| Formula | Symmetry | Case | Functional | Remark | Result |
|---|---|---|---|---|---|
| a single In adatom at an A step (with a square microfacet) of Rh(111) | - | - | transition-state theory on PBEsol | the same calculation in r2SCAN+rVV10 missed its lab check on barriers | terrace hopping rate per path at 25 °C 5e+10 s⁻¹ |
| HfZrO4 | Pc | Sc on Hf's site next to Ti on Hf's site, polar orthorhombic phase, Hf and Zr in alternate (001) planes, charge -1, atom: O with 1 Ti at 1.83 Å, 1 Zr at 2.23 Å and 1 Sc at 2.27 Å, 1.8 Å from the defect | HSE06 ΔSCF on r2SCAN geometries | such values missed their lab check | O 1s BE shift referenced to the same crystallographic site in the pristine host -0.20 eV; O 1s core-level shift with respect to the site-averaged pristine bulk value -0.44 eV |
| reaction Ru(C2H5)Cp(CO)2* → Ru(C2H5)(CO)2* + (Cp)* on Ru(10-15) precovered with 8.9 CO per nm² | - | surface cell area 1.69 nm² | rev-vdW-DF2 | this method missed its lab check on clean surfaces' barriers; the barrier may be far too high, as the path may not begin at the reactant's lowest pose; DFT didn't follow the whole path; it binds differently on the clean surface; the clean surface's value is doubtful | transition-state destabilization relative to the clean surface, both energies referenced to the gas (positive = less stable) 1.57 eV |
| the reaction CoH(PF3)4* → CoH(PF3)3* + PF3* on Co/Si-terminated CoSi(100) precovered with 5.1 CH3 per nm² | - | 1.56 nm² cell | harmonic transition-state theory on optB88-vdW//rev-vdW-DF2 | the same calculation in rev-vdW-DF2 missed its lab check on clean surfaces' barriers; only an estimate, as no saddle converged; may be too fast, as any rise to the separated fragments isn't counted | log10 γ (reaction probability per gas-phase collision with the surface, no blocking by the layer, 300 °C) -9.6 |
| ZrSi2 | Cmcm | antisite disorder, long-range order parameter 0.76, where 1 is ordered and 0 random | LDA on PBEsol geometries | the lattice partly rebuilt itself on relaxing | electronic density of states at the Fermi energy, N(EF) 0.32 states/(eV atom); E − E_perfect per atom 0.230 eV atom⁻¹ |
| cubic Ag | Fm-3m | C interstitial migration | PBEsol on rescaled r2SCAN geometries | the same calculation in r2SCAN missed its lab check on diffusivities | migration energy for three-dimensional diffusion excluding zero-point energy 0.90 eV; activation energy for three-dimensional migration including r2SCAN zero-point energy 0.88 eV |
| SiHCl3 adsorbed on fluorinated bixbyite In2O3(111), with 3.4 bridging F per nm² | - | coverage 0.56 per nm², intact | r2SCAN+rVV10 | at best metastable, as a reacted form is lower in r2SCAN+rVV10 | net QTAIM charge of the adsorbate 0.22 e; adsorption-induced vacuum level shift 0.27 eV |
| Sc2O3 (amorphous) | - | one N2 molecule, at the minimum-energy site of one simulation cell, centre 2.39 Å from the closest atom of the guest-free glass, closest contact N···Sc = 2.44 Å | PBE0-D3(BJ) on r2SCAN+rVV10 geometries | not checked against measurements; a learned potential made the glass; for the intact gas, which may also react with the glass | E(host + dissolved gas) − E(host) − E(free gas) 1.30 eV |
| dissociation of Al(CH3)3* into Al(CH3)2* and CH3* on the Al-terminated Al3Ti(110) slab precovered by CH3CH(CH3)O at 3.6 per nm² | - | surface cell area 1.4 nm² | RPBE//rev-vdW-DF2 | the saddle has no imaginary mode on a rigid slab; the layer rearranges into a higher form than its reference, and a lower one may exist | Ea,app (from the gas-phase reactant) 2.15 eV |
| cubic Y2O3 | - | Si–Ge complex (Si_Y–Ge_Y), charge 0, C1 symmetry, local vibrational mode: the 3rd highest of 4, mainly a stretch of O-Si | RPBE at r2SCAN's lattice | its lab check passed, but had no case like this | harmonic frequency 746 cm^-1 |
| amorphous In-Ga-Zn-O (In:Ga:Zn = 2:1:3) | - | O atom (neighbours Ga at 1.82 Å (which has 4 O), Zn at 1.99 Å (4 O), Zn at 2.04 Å (5 O), Zn at 2.23 Å (5 O)), quenched sample no. 5, free of defects | r2SCAN meta-GGA | not checked against measurements; a learned potential made the glass | O 1s BE shift (initial state only) vs. mean O BE of the defect-free film 0.27 eV |
| amorphous In-Ga-Zn-O (In:Ga:Zn = 1:4:1) | - | O atom (neighbours Ga at 1.79 Å (which has 4 O), Ga at 1.84 Å (4 O), Ga at 1.93 Å (5 O); 2.23 Å from the defect) at an O vacancy (charge +2; the missing O was bonded to 3 Ga; nearest metals Ga at 2.4 Å, Ga at 2.7 Å, Ga at 2.9 Å, Ga at 3.3 Å and Ga at 3.5 Å), broadened by 1 eV, energy scale aligned to the experimental peak of ZnO | r2SCAN with half a core hole | such values missed their lab check; a learned potential made the glass | O K-edge XANES onset energy at σ = 0.25 Mb 533.45 eV; spectral centroid Ec of the oxygen K-edge absorption in the range 528 to 548 eV 539.48 eV; E_peak (O K-edge XAS, peak 1 of 2) 536.6 eV; position of the 2nd of 2 oxygen K-edge absorption peaks 540.4 eV |
| OH-terminated α-cristobalite SiO2(101) with 4.9 single Si-OH groups per nm² | - | band of the O-H stretch of weakly hydrogen-bonded OH bonded to Si (the lower in wavenumber of 2 such; one mode per cell) at the reacting site before the step O-H* + HfCp(NMe2)3 → O-Hf(NMe2)3* + CpH, cell area 1.6 nm² | rev-vdW-DF2 | - | average length of the stretching bonds 0.981 Å |
| a shorted capacitor of wurtzite AlN (0001) between CoAl(110) electrodes | - | 8 cation planes thick, CsCl-type CoAl strained to fit the film, abrupt single-domain model, polarized from bottom to top, with one N vacancy in the outermost layer at the bottom interface, one per 42 Å², neutral cell, planes counted from the interface that the polarization points away from | r2SCAN+rVV10 | not checked against measurements | band shift due to the defect at cation plane 1, relative to EF -0.44 eV; band shift due to the defect at cation plane 2, relative to EF -0.30 eV; band shift due to the defect at cation plane 3, relative to EF -0.24 eV; band shift due to the defect at cation plane 4, relative to EF -0.20 eV; band shift due to the defect at cation plane 5, relative to EF -0.15 eV; band shift due to the defect at cation plane 6, relative to EF -0.11 eV |
| α-quartz GeO2 | P3121 | Al on Ge's site next to interstitial H, charge +1, spin 1/2, about C1 symmetry, nucleus: Ge with 4 O at 1.72 to 1.83 Å, 1.83 Å from the atom with the most spin | DD-PBE0 on HSE06 geometries | HSE06, which gave the structure, may spread the hole too far; the isotropic part lacks core polarization | isotropic component of the germanium-73 hyperfine tensor 12.5 MHz; anisotropic ⁷³Ge hyperfine coupling constant b (A∥ = a + 2b) 0.41 MHz |
| hexagonal La2O3 | - | N–Al complex (N_O–Al_La), charge 0, spin 1/2, on the O site with 6 La at a mean 2.73 Å, about Cs symmetry, nucleus: La with 6 O at 2.38 to 2.75 Å and 1 N at 2.70 Å, 2.7 Å from the atom with the most spin, mean of 2 alike | PBEsol on HSE06 geometries | this charge is never the stable one | integrated spin magnetization in the atom's Voronoi volume -0.002 electrons |
| cubic SiC | F-43m | interstitial H at the full screw dislocation core, Burgers vector 1/2⟨110⟩, line along ⟨110⟩, core structure: glide set, reconstructed with a double period, one defect per 12.3 Å of line | dielectric-dependent r2SCAN hybrid on r2SCAN geometries | the same calculation in r2SCAN missed its lab check in Si | defect–dislocation binding energy for q = +1, positive for attraction 2.19 eV |
| migration of the O atom deeper into Ir at its (100) surface | - | 1.7 O/nm², most stable surface site → most stable subsurface site within the top 2.15 Å | r2SCAN+rVV10 on rescaled rev-vdW-DF2 geometries | the same calculation in rev-vdW-DF2 missed its lab check; the real surface reconstructs, unlike this one | ZPE-uncorrected overall barrier 3.41 eV |
| clean Cu(110) surface after addition of 5.6 Cl/nm² | - | recoil ejection of Cl from the surface, PKA: outermost Cl with 2 Cl–Cu bonds to the surface, direction: outward normal, cell: 0.72 nm², temperature: 0 K | PBEsol on r2SCAN geometries | the same calculation in r2SCAN missed its lab check on differences between elements' cohesive energies | single-point removal energy of neutral Cl with no geometry optimization 3.85 eV |
| zinc-blende GaAs | F-43m | Ga on As's site next to N on As's site, charge 0, Cs symmetry, atom: the defect's N, with 4 Ga as neighbours | r2SCAN meta-GGA | the ground state's spin is unsure; a nearby empty level may soften the modes too much; another spin is lower in r2SCAN | maximum eigenvalue of the atom's 3×3 on-site Hessian block (all other atoms frozen) 11.1 eV/Å²; on-site force constant along the intermediate principal axis (all other atoms fixed) 10.0 eV/Å²; lowest eigenvalue of the single-atom Hessian (all other atoms frozen) 9.89 eV/Å² |
| interstitial H near the interface of Si3N4 on Si(111) | - | 0.6 Å into the amorphous Si3N4 from interface 1, bonded to 1 N at charge +1, bonded to 1 Si at charge -1 | HSE06 hybrid DFT | one site in one model; a metastable level; its rebonding leaves an atom further out short of a bond; this method missed its lab check; includes rebonding | optical (vertical) transition level ε_opt(0→-1) above the valence band edge of Si 0.77 eV; structural relaxation energy after vertical charging, q = 0 to q = -1 0.52 eV; ΔQ (0/-1) 5.6 amu^½ Å |
| aminated monoclinic HfO2(001) with 3.8 bridging NH2 and 3.8 bridging OH per nm² | - | band of the O-H stretch of hydrogen-bonded OH bonded to two Hf (the higher in wavenumber of 2 such; one mode per cell) at the reacting site after the step N-H* + MoO2Cl2 → N-MoO2Cl* + HCl, cell area 1.1 nm² | GGA-PBEsol | such values missed their lab check in r2SCAN+rVV10; the product may have lower forms | harmonic vibrational frequency 2652 cm^-1 |
| OsAl | Pm-3m | - | r2SCAN meta-GGA | not checked against measurements | bulk Sharvin conductance per unit area in the [111] direction at room temperature 1.38 ×10¹⁵ S/m² |
| cubic C | Fd-3m | C-site W impurity at the 90-degree Shockley partial dislocation, Burgers vector 1/6⟨112⟩, line along ⟨110⟩, glide plane (111), core structure: glide set, with the double-period reconstruction, one defect per 10.1 Å of line | HSE06 on r2SCAN geometries | the same calculation in r2SCAN missed its lab check in Si | Eb to the dislocation (Eb > 0 attractive), EF − E_VBM = 0.01 eV 4.94 eV; Eb to the dislocation (Eb > 0 attractive), EF − E_VBM = 4.81 eV 7.06 eV |